Calculated properties

* A15 Mo3Al in Pm-3n: PBE average DOS within approximately ±0.4 eV of the Fermi level 0.429 states/eV per atom
* NiHI (11$\bar{2}$0) in P6$_{3}$/mmc, 8.8-Å-thick slab: PBE average DOS within approximately ±0.2 eV of the Fermi level 0.653 states/eV per atom
* TaN, (11-20) film, about 7 Å thick: revPBE average DOS within approximately ±0.2 eV of the Fermi level 0.538 states/eV per atom
* Al$_{2}$NP in P3m1: SevenNet-0 (machine-learned potential) ΔH$_{f}$ -0.73 eV/atom
* Mo3CrN4 in P-6m2: PET-OMat-S (machine-learned potential) elastic constant C$_{44}$ 187.5 GPa, Hill-averaged Poisson ratio 0.254, longitudinal acoustic velocity (polycrystalline average) 8.185 km/s, transverse acoustic velocity v$_{T}$ in polycrystalline form 4.698 km/s, elastic Debye temperature θ$_{D}$ 730.6 K
* ZnMgCl$_{4}$ in Pc: LAK conduction-band effective mass 0.45 m_e
* InAlB$_{4}$N$_{3}$P$_{3}$ in Cm: PBEsol (remark: doubtful: the cell and its end members may not have kept one structure) ΔH$_{mix}$ relative to Al$_{2}$B$_{4}$N$_{3}$P$_{3}$ (Cm) and In$_{2}$B$_{4}$N$_{3}$P$_{3}$ (Cm) 58.13 meV atom⁻¹
* quartz-type GeO$_{2}$ (0001), 7.6-Å-thick slab: LDA conduction band minimum below the vacuum level 6.13 eV
* Ga$_{2}$TeSe in P3m1, two-dimensional (2D) nanosheet, 1L nanosheet: PBE+D3(BJ) (remark: doubtful) conduction band minimum below the vacuum level 4.16 eV
* CrCuGe$_{2}$O$_{6}$ in R3, Ti on the Cr site, on 1 of 4 sublattice sites: PBE total magnetization of the cell 10 μB, maximum local spin moment 2.564 μB
* Al$_{4}$GaIn$_{3}$P$_{6}$As$_{2}$ in Pm: PBE+D3 (remark: doubtful) conduction-band effective mass 0.14 m_e
* GaAlP$_{2}$ in P$\bar{4}$m2: revPBE (remark: doubtful: it includes the strain energy of another functional's geometry) ΔH$_{mix}$ relative to AlP (F$\bar{4}$3m) and GaP (F$\bar{4}$3m) 1.524 meV atom⁻¹
* AlB2-type Ga$_{2}$Ca (11$\bar{2}$0), 6.5-Å-thick slab: PBEsol (remark: doubtful: it includes the strain energy of another functional's geometry) surface energy 1.12 J/m^2
* NiPdGe$_{2}$ (100) in Pmn2$_{1}$, 5.3-Å-thick slab: PBEsol average DOS within approximately ±0.2 eV of the Fermi level 0.444 states/eV per atom
* Rb$_{2}$SiF$_{6}$ (110) in Fm$\bar{3}$m, 6.1-Å-thick slab: HSE06@PBE calculated direct gap E$_{g}$,dir 8.644 eV
* TaP$_{4}$ (001) in C2/c, 8.3-Å-thick slab: PBE (remark: doubtful: it includes the strain energy of another functional's geometry) surface energy 1.01 J/m^2
* tetragonal ZrO$_{2}$ (100), 5.4-Å-thick slab: HSE06@PBE E$_{vac}$ − E$_{VBM}$ 5.88 eV
* brookite TiO2 in Pbca, (010) surface, 9.3 Å film: r2SCAN surface energy 1.13 J/m^2; vs experiment: TiO2 (brookite, Pbca): mean surface energy = 1 J/m² (calorimetry)
* MoWTa (11$\bar{2}$0) in P3m1, 4.5-Å-thick slab: EAM (force field) surface energy 2.27 J/m^2
* InY$_{3}$PN$_{3}$ in P4/mmm: HSEsol calculated E$_{g}$ 0.00 eV
* FeMnB$_{8}$ (110) in P2/m, 5.0-Å-thick slab: r2SCAN average DOS within approximately ±0.2 eV of the Fermi level 0.142 states/eV per atom, spin polarisation in the vicinity of the Fermi level 3.29 %, maximum local spin moment 0.880 μB
* NaGeSiN$_{3}$ in Cm: PBE static dielectric constant κ 9.4
* β-TaNO in P2$_{1}$/c: r2SCAN calculated E$_{g}$ 2.32 eV; vs experiment: band gap = 2.4 eV
* Al$_{4}$Sr in I4/mmm, In on the Al site (4-fold site), on 1 of 20 sublattice sites: WC (remark: doubtful: it includes the strain energy of another functional's geometry) ΔE$_{sub}$ 0.02 eV
* SnRbCsCl$_{6}$ in F$\bar{4}$3m: SevenNet-0 (machine-learned potential) atomic volume 33.4 Å3/atom
* wurtzite SiC, neutral native C interstitial, simulation box of 36 atoms: PBEsol total magnetization of the cell 1.926 μB, maximum local spin moment 0.318 μB
* β-Ge3N4 in P63/m, (0001) surface, 7.8 Å film: revTPSS conduction band minimum below the vacuum level 5.13 eV
* Ba2ZrTiO6 in P4mm, F substituting for O (next to 2 Zr), 1 in 24: RPBE (remark: doubtful: it includes the strain energy of another functional's geometry) ΔE$_{sub}$ 0.26 eV
* Si$_{4}$Ge$_{3}$C in P$\bar{4}$3m: SevenNet-l3i5 (machine-learned potential) bulk modulus 83 GPa
* beta-tin Si in I4$_{1}$/amd: PBE average DOS within approximately ±0.2 eV of the Fermi level 0.351 states/eV per atom, average Fermi velocity 12.61 10⁵ m/s
* Mg2GeSiN4 in P21, neutral Ge vacancy, 32-atom cell, from the pure elements: PBE+D3(BJ) (remark: doubtful: it includes the strain energy of another functional's geometry) defect formation enthalpy ΔH$_{f}$ 9.12 eV
* HgZnCd$_{2}$SSe$_{3}$ in Pm: PBEsol Hill shear modulus 17.30 GPa, isotropic Young's modulus in the Voigt–Reuss–Hill (VRH) scheme 47.07 GPa, maximum zone-centre vibrational frequency of the computational cell 291.4 cm^-1, ΔH$_{mix}$ relative to Cd$_{2}$Hg$_{2}$SSe$_{3}$ (Pm) and Cd$_{2}$Zn$_{2}$SSe$_{3}$ (Pm) -3.481 meV atom⁻¹, Hill-averaged Poisson ratio 0.361, longitudinal acoustic velocity (polycrystalline average) 3.615 km/s